Calculated properties

crystal  functional  remark  result
Fm-3m CdF2(111) on P63mc GaN(0001)B, fit 2  r2SCAN+rVV10 with HSE06 band edges  -  valence-band offset (CdF2 minus GaN) -2.72 eV; conduction-band offset (CdF2 minus GaN) -0.700 eV
Pnma SrGd2O4(100) grown on P6_3/mmc WSe2(0001)  r2SCAN+rVV10 with HSE06 band edges  4f levels left out  valence-band offset (SrGd2O4 minus WSe2) -0.0582 eV; conduction-band offset (SrGd2O4 minus WSe2) 3.61 eV
Fm-3m NaCl(100) grown on P-4m2 InGaP2(100) [zincblende (110)], lattice match 2  r2SCAN+rVV10 with HSE06 band edges  -  valence-band offset (NaCl minus InGaP2) -3.47 eV; conduction-band offset (NaCl minus InGaP2) 1.44 eV
P4_2/mmc PtS(101) grown on F-43m InP(110)  r2SCAN+rVV10 with HSE06 band edges  -  valence-band offset (PtS minus InP) 0.0847 eV; conduction-band offset (PtS minus InP) 0.269 eV